monoclinic hafnium dioxide [P21/c, No. 14], Tc substitutional on Hf, total magnetization (μB): 1 for q = +2, 2 for q = +1; HISS; offset ΔQ of the potential energy curve minima for charge states +2 and +1: 2.32 amu^½ Å; maximum displacement of any atom between the q = +2 and q = +1 geometries: 0.12 Å